First-principles data

Within r²SCAN, BaAu2SiS4 in I222 is found to have a theoretical density of 5.77 g/cm^3, a ΔE vs. competing phases of 26 meV per atom and an energy of cohesion of 4.17 eV per atom.

triclinic Sr2Al2O5 in P-1 was studied in r²SCAN, where its heat of formation equals -3.26 eV per atom.

orthorhombic Ba2SnGeO6 in P212121 was studied in r²SCAN, where its net spin moment equals 0.00 μ_B/atom.

rhombohedral InSn3Sb in R-3m was studied in r2SCAN+rVV10, where its shear modulus equals 24 GPa and its Young's modulus equals 60 GPa.